DFT results

HSE06 gives the Eu2RuH6 (110) surface (Fm-3m) (7.8 Å thick film) a computed Eg of 1.24 eV.

r2SCAN gives Zr2Ti2Cr3N7 (R3m) a length of lattice vector a of 3.065 Å and a cell length c of 51.58 Å.

PET-MAD-S 1.6 (machine-learned potential) gives a copper substitutional on silver (Cu(Ag)) in Ag4Zn (C2/m) (1 out of 24) a ΔE_sub of 0.26 eV.

r2SCAN gives the cubic Ba2CaWO6 (110) surface (8.9 Å thick film) a surface energy γ of 1.12 J m-2.

r2SCAN gives Ag2CdSiSeTe3 (Cm) a CBM effective mass of 0.10 m₀.

vdW-DF-cx gives Ir substituting for Co (site 2 of 3) in Ti2Co3Ni4Al5 (P4mm) (16.7% Ir) an average DOS within approximately ±0.4 eV of the Fermi level of 0.696 states/eV per atom.

r2SCAN predicts that a molybdenum substitutional on vanadium (Mo(V)) in Ta6VRu (I4/mmm) (1 out of 4) has a length of lattice vector a of 4.536 Å, a cell length c of 13.10 Å, an average distance from the dopant site to its 8 nearest neighbors of 2.758 Å and a relative change in volume per atom of 0.352 %.

r²SCAN+rVV10 predicts that a neutral N interstitial in CrNi14Cu (P4/mmm) (32-atom cell, from the pure elements) has a ΔEf of 0.44 eV.

r2SCAN gives a lead substitutional on molybdenum (Pb(Mo)) in MoPt2 (Cmcm) (1 out of 12) a ΔE_sub of 2.34 eV.

SevenNet-0 (machine-learned potential) predicts that In6PAs5 (Cm) has a speed of sound (shear waves, polycrystal) of 1.859 km/s and a ΘD (elastic) of 201.7 K.

TM predicts that the LaY4Se5 (11-20) surface (R-3m) (8.1 Å thick film) has a work function of 2.88 eV.

PBEsol gives the L10 FeNi (110) surface (8.7 Å thick film) a magnetic moment of 1.68 μB per atom.

HSE12 gives the Ag4Cu (100) surface (P4/nmm) (8.6 Å thick film) an average DOS within approximately ±0.2 eV of the Fermi level of 0.241 states/eV per atom.

r²SCAN+rVV10 predicts that a ruthenium substitutional on tin (Ru(Sn)) in Cu2SnTe3 (Cm) (1 out of 5) has an average DOS within approximately ±0.4 eV of the Fermi level of 0.239 states/eV per atom.

PBEsol predicts that Rb4Na2BiAs (C2/m) has a bulk modulus of 13 GPa.

r2SCAN gives the Mn6Co5Pt (001) surface (Immm) (12.1 Å thick film) a work function of 4.31 eV.